DFT results

Within CHGNet 0.3.0 (machine-learned potential), kesterite Cu$_{2}$ZnGeSe$_{4}$ (-4.5% biaxial strain in the (100) plane, other dimensions held) is found to have an E(ε) − E(0) of 33.91 meV/atom and a mean biaxial stress (tension positive) of -6.425 GPa.
BaCaTi$_{2}$O$_{6}$ (#123) (+4.5% biaxial strain in the (110) plane, other dimensions held) was studied in rigid-ion Morse (force field), where its E(ε) − E(0) equals 54.74 meV/atom and its mean biaxial stress (tension positive) equals 14.40 GPa.
Within PBE, WMoCuAl5 (P4/mmm) (-1.5% biaxial strain in the (110) plane) is found to have an E(ε) − E(0) of 8.301 meV/atom and a mean biaxial stress (tension positive) of -6.099 GPa.
Within MACE-MPA-0 (machine-learned potential), HfZrTi2Si2Ge2 (Pm) (-1% biaxial strain in the (100) plane) is found to have an E(ε) − E(0) of 2.707 meV/atom and a mean biaxial stress (tension positive) of -2.632 GPa.
A sheet of HfSn3S8 (+1% biaxial strain in its plane) was studied in MACE-MPA-0+D3(BJ) (machine-learned potential), where its E(ε) − E(0) equals 2.424 meV/atom and its average in-plane stress σ$_{2D}$ (+ tensile, − compressive) equals 0.961 N/m.
Sr$_{2}$ZrSnO$_{6}$ (#87) (-0.8% uniaxial strain along [001]) was studied in rigid-ion Morse (force field), where its E(ε) − E(0) equals 0.808 meV/atom and its uniaxial stress (+ tensile, − compressive) equals -2.394 GPa.
Within MACE-MPA-0+D3(BJ) (machine-learned potential), Zn$_{2}$SnGeO$_{6}$ (#146) (-0.75% biaxial strain in the (10-10) plane) is found to have an E(ε) − E(0) of 1.187 meV/atom and a mean biaxial stress (tension positive) of -2.405 GPa.
Nb$_{2}$O$_{5}$ (#65) (+0.8% uniaxial strain along [100]) was studied in PW91 (remark: doubtful: it includes the strain energy of another functional's geometry), where its E(ε) − E(0) equals -2.005 meV/atom.
Within CHGNet 0.3.0+D3(BJ) (machine-learned potential), SiO$_{2}$ (#5) (+1% biaxial strain in the (001) plane) is found to have an E(ε) − E(0) of 1.008 meV/atom and a mean biaxial stress (tension positive) of 0.977 GPa.
Within PET-OMat-S+D3(BJ) (machine-learned potential), a free-standing 2D crystal of SnMgO$_{2}$ (+3% uniaxial strain along a shortest lattice vector) is found to have an E(ε) − E(0) of 4.073 meV/atom and a uniaxial stress (tension positive) of 1.126 N/m.
alpha′-Ag3In (Pm-3m) (+1.5% biaxial strain in the (110) plane) was studied in SevenNet-l3i5 (machine-learned potential), where its E(ε) − E(0) equals 1.253 meV/atom and its mean biaxial stress (tension positive) equals 0.745 GPa.
NiZn5O6 (P3m1) (-1% biaxial strain in the (0001) plane) was studied in CHGNet 0.3.0 (machine-learned potential), where its E(ε) − E(0) equals 1.238 meV/atom and its mean biaxial stress (tension positive) equals -1.621 GPa.
Ba$_{4}$BiAs (#63) (+0.75% biaxial strain in the (100) plane) was studied in PET-OMAD-S (machine-learned potential), where its E(ε) − E(0) equals 0.875 meV/atom and its mean biaxial stress (tension positive) equals 0.459 GPa.
cubic perovskite caesium cadmium fluoride (+2% biaxial strain in the (111) plane) was studied in PBEsol, where its E(ε) − E(0) equals 3.410 meV/atom and its mean biaxial stress (tension positive) equals 1.720 GPa.
Within rigid-ion Morse (force field), GeSi$_{2}$O$_{6}$ (#21) (+1% biaxial strain in the (001) plane, other dimensions held) is found to have an E(ε) − E(0) of 2.460 meV/atom and a mean biaxial stress (tension positive) of 2.607 GPa.
Tl$_{4}$Ga$_{4}$SSe$_{7}$ (#6) (+2% biaxial strain in the (001) plane) was studied in vdW-DF-C09, where its E(ε) − E(0) equals 4.825 meV/atom and its mean biaxial stress (tension positive) equals 1.371 GPa.
Within PBEsol+D3, tiemannite (HgSe) (+2.4% biaxial strain in the (001) plane) is found to have an E(ε) − E(0) of 2.780 meV/atom and a mean biaxial stress (tension positive) of 0.685 GPa.
Within rigid-ion Morse (force field), ZnO (F-43m) (+1.6% uniaxial strain along [111], other dimensions held) is found to have an E(ε) − E(0) of 2.258 meV/atom and a uniaxial stress (+ tensile, − compressive) of 3.861 GPa.
cubic LaAlO$_{3}$ (+2% uniaxial strain along [110]) was studied in PBEsol, where its E(ε) − E(0) equals 4.394 meV/atom and its uniaxial stress (+ tensile, − compressive) equals 6.721 GPa.
SrPbCl$_{4}$ (#166) (+1.5% uniaxial strain along [11-20]) was studied in PBE, where its E(ε) − E(0) equals 0.505 meV/atom and its uniaxial stress (+ tensile, − compressive) equals 0.371 GPa.
Ge3Sn (P-3m1) (-0.8% biaxial strain in the (0001) plane) was studied in PBE, where its E(ε) − E(0) equals 1.543 meV/atom and its mean biaxial stress (tension positive) equals -1.066 GPa.
Ba$_{2}$SrTi$_{3}$O$_{9}$ (#35) (-3.6% biaxial strain in the (010) plane) was studied in PBEsol (remark: doubtful), where its E(ε) − E(0) equals 34.14 meV/atom.
Within SevenNet-0 (machine-learned potential), Fe$_{4}$PtNi$_{3}$ (#12) (+1.5% biaxial strain in the (001) plane, other dimensions held) is found to have an E(ε) − E(0) of 5.507 meV/atom and a mean biaxial stress (tension positive) of 4.795 GPa.
Sc$_{4}$In$_{2}$GaAlN$_{8}$ (#8) (+3% uniaxial strain along [010]) was studied in MACE-MPA-0+D3(BJ) (machine-learned potential), where its E(ε) − E(0) equals 9.650 meV/atom and its uniaxial stress (+ tensile, − compressive) equals 9.122 GPa.
Within revPBE, ZnHgSSe (Pmm2) (-1.5% biaxial strain in the (001) plane) is found to have an E(ε) − E(0) of 2.177 meV/atom and a mean biaxial stress (tension positive) of -0.871 GPa.
NaFeO$_{2}$ (#12) (+1.5% biaxial strain in the (001) plane, other dimensions held) was studied in PET-OMat-S (machine-learned potential), where its E(ε) − E(0) equals 4.927 meV/atom and its mean biaxial stress (tension positive) equals 4.619 GPa.
Within PET-OMAD-S (machine-learned potential), HgZnSn2O6 (R3) (+2.4% biaxial strain in the (0001) plane, other dimensions held) is found to have an E(ε) − E(0) of 16.53 meV/atom and a mean biaxial stress (tension positive) of 8.406 GPa.
Within rigid-ion Morse (force field), ScAlO$_{3}$ (#160) (-1% uniaxial strain along [11-20]) is found to have an E(ε) − E(0) of 0.725 meV/atom and a uniaxial stress (+ tensile, − compressive) of -2.277 GPa.
Within PET-MAD-S 1.6 (machine-learned potential), Hf$_{2}$ZrTiO$_{8}$ (#6) (-1.6% uniaxial strain along [010]) is found to have an E(ε) − E(0) of 1.933 meV/atom and a uniaxial stress (+ tensile, − compressive) of -3.439 GPa.
Within rigid-ion Morse (force field), TiSiO$_{4}$ (#3) (+1.5% uniaxial strain along [010]) is found to have an E(ε) − E(0) of 0.440 meV/atom and a uniaxial stress (+ tensile, − compressive) of 0.592 GPa.
Within SevenNet-l3i5 (machine-learned potential), InGaAsSb (#156) (-0.8% biaxial strain in the (10-10) plane) is found to have an E(ε) − E(0) of 0.808 meV/atom and a mean biaxial stress (tension positive) of -0.534 GPa.
IrCo$_{3}$Si$_{4}$ (#146) (+2% uniaxial strain along [0001]) was studied in SevenNet-0 (machine-learned potential), where its E(ε) − E(0) equals 2.835 meV/atom and its uniaxial stress (+ tensile, − compressive) equals 3.817 GPa.